## Sb at the Σ5 (310)[001] symmetric tilt grain boundary in bcc Mo, most stable site, one solute atom per 0.78 nm²
DFT (r2SCAN) results
shortest Sb-Mo distance from the solute: 2.68 Å
Bader charge of the Sb solute: -0.47 e
Voronoi volume of the Sb solute: 18.4 Å³